strontium magnesium oxide SrMg<sub>7</sub>O<sub>8</sub> in P3m1
functional: MACE-MPA-0+D3(BJ) (machine-learned potential)
lowest optical phonon at the zone centre (negative if imaginary): 104.3 cm⁻¹

SrSnO3 in Cmcm, +0.8% uniaxial strain along [100]
functional: r2SCAN
lowest optical phonon at the zone centre (negative if imaginary): 92.66 cm⁻¹
mean electronic relative permittivity: 3.957
long-wavelength refractive index (mean over directions): 1.989

In<sub>4</sub>NSbPAs in Cm, -0.75% uniaxial strain along [010]
functional: PBEsol
lowest optical phonon at the zone centre (negative if imaginary): 36.95 cm⁻¹

CdPb3TeSSe2 in Amm2
functional: r2SCAN
lowest optical phonon at the zone centre (negative if imaginary): 28.58 cm⁻¹